PdNi6 (R-3m), on the lattice of FeNi6 by r2SCAN -> D(E) averaged from about 0.2 eV below to about 0.2 eV above EF 1.225 states/eV per atom, degree of spin polarisation around EF -76.00 %, largest local magnetic moment (spin contribution) 0.779 μ_B